Crystal  Symmetry  Case  Method  Remark  Result
hydroxylated (101) face of α-cristobalite SiO2 with 4.9 OH nm⁻² present as single silanols  -  band of the O-H stretch of weakly hydrogen-bonded OH bonded to Si (the highest in wavenumber of 3 such; one mode per cell) at the reacting site after the step O-H* + HfCp2Cl2 → O-Hf(C5H5)2Cl* + HCl, supercell cross-section 1.6 nm²  PBEsol  the product may have lower forms  mean length of the bonds involved in the stretch 0.975 Å
Au  Fm-3m  Al substituting for Au at the (111) coherent twin boundary  r²SCAN (VASP)  this method missed its lab check  Δγ per 1% of sites (dilute random solution estimate) -1.2 mJ/m²
conversion of SiF3(SiH2CH3) and H2O to SiH3(CH3) and SiF3(OH) in an aqueous medium  -  solutes in molecular (undissociated) form, 1 M in pure water, implicit solvation only  PBE0-D3(BJ)/SMD//B3LYP-D4  checked against only a few measurements  change in Gibbs energy on reaction at 25 °C -100.9 kJ/mol
Ga-on-Si substitution near the Si3N4/polar Al0.25Ga0.75N interfaces  -  within amorphous Si3N4, 1.9 Å from interface 1 (Al0.25Ga0.75N (0001), metal face, against Si3N4), 4 N neighbours at the site  HSE06  one site in one model; the defect moves or rebonds away from this site  total spin magnetization in charge state 0 1 μ_B; minimum bond length at the Ga atom (Ga–H bond), charge state 0 1.706 Å; IAO partial charge on Ga (charge state 0) 0.81 e; max. Hirshfeld spin per atom (N, q = 0) 0.61 μ_B